{"formula": "Al2O3-on-silicon system with (001) substrate orientation", "case": "Si atom (bonded to 1 H at 1.67 Å and 4 Si at 2.35 to 2.53 Å; bonded to the added H; 8.4 Å into the Si from the interface) at interstitial H (charge -1; 7.4 Å into the Si from the interface) in a stack", "xc": "DFT-HSE06", "remark": "one small model of the interface", "ground-state IAO charge of Si [e]": 0.08}